Ge dangling bond (backed by three O) with P in place of the Ge near the interface of GeO2 on Ge(001), 3.6 Å into the a-GeO2 from interface 2 by r2SCAN (remark: one site in one model; a nearby site is lower; a lower state of another sort isn't counted; not checked against measurements) => passivation reaction energy (negative if exothermic) exchanging atoms with black P and Ge (Fermi level at mid-gap of Ge) -1.47 eV